## amorphous InGaZnO4 of low density (4.75 g/cm³), O atom (bonded to 1 In, 1 Ga and 1 Zn; 3.87 Å from the defect) at interstitial H (charge -1; as a hydroxyl; nearest metals In at 2.5 Å, Zn at 2.6 Å, In at 2.8 Å, Zn at 2.8 Å and Zn at 2.8 Å)
r2SCAN results
remark: not checked against measurements; a learned potential made the glass; metals trap two of the electrons, and in HSE06 such forms are almost never as stable as charge +1; includes a lasting rearrangement of the glass; without the cell's charged background, about 0.2 eV higher per unit of positive charge; with the core hole its sign may differ
initial-state ΔBE(O 1s) vs. the O mean in the defect-free film: -0.65 eV
initial-state contribution to the O 1s binding energy shift, referenced to the same atom with no defect present: -0.62 eV